Q: What does DFT (r2SCAN) give for rhombohedral Ca3Pd2Au7 (R-3m)?
A: The volume is 20 Å³ per atom.

Task: estimate the DFT (r2SCAN) result for tetragonal Hf4ON (I41md).
Answer: volume 15 Å³ per atom

Q: What does DFT (r2SCAN) give for hexagonal Zr3Ir2PdAl3 (P-62m)?
A: The volume is 17 Å³ per atom.

Task: estimate the DFT (r2SCAN) result for tetragonal SnSi2As4 (P-42m).
Answer: volume 24 Å³ per atom

Task: estimate the r2SCAN+rVV10 result for RbTlSiSeS2 (C2/m).
Answer: volume 29 Å³ per atom

Q: What does r2SCAN+U+rVV10 give for monoclinic Rb3K3CrCl8 (C2/m)?
A: The volume is 33 Å³ per atom.

Task: estimate the DFT (r2SCAN) result for tetragonal Mn3NiAl4 (P4/mmm).
Answer: volume 13 Å³ per atom

Task: estimate the DFT (r2SCAN) result for MgRhPdAl (F-43m).
Answer: volume 14 Å³ per atom

Q: What does DFT (r2SCAN) give for cubic Ca3Rh4Sn4 (I-43m)?
A: The volume is 23 Å³ per atom.

Q: What does r2SCAN+rVV10 give for CuSnSbSe3 (P21/m)?
A: The volume is 24 Å³ per atom.

Task: estimate the r2SCAN+rVV10 result for trigonal KCaPmBr6 (P-31c).
Answer: volume 36 Å³ per atom

Q: What does r2SCAN+rVV10 give for monoclinic Tl2TcI2Br4 (C2/m)?
A: The volume is 32 Å³ per atom.

Q: What does DFT (r2SCAN) give for tetragonal Ca2AsH (P4/nmm)?
A: The volume is 20 Å³ per atom.

Task: estimate the DFT (r2SCAN) result for tetragonal Ca2PtAu3Ga4 (P-4m2).
Answer: volume 20 Å³ per atom

Task: estimate the DFT (r2SCAN) result for orthorhombic La2SnO5 (Pbam).
Answer: volume 14 Å³ per atom

Task: estimate the DFT (r2SCAN) result for orthorhombic SrTaO2N (Ama2).
Answer: volume 13 Å³ per atom